First-principles data

- monoclinic NbSrF7 in P21/m, monoclinic: r²SCAN average distance d_avg from Nb to the 7 nearest atoms 1.960 Å
- monoclinic Nb3TiB4 in Cm, monoclinic: r²SCAN average distance d_avg from Nb to the 7 nearest atoms 2.429 Å, average distance d_avg from Ti to the 7 nearest atoms 2.420 Å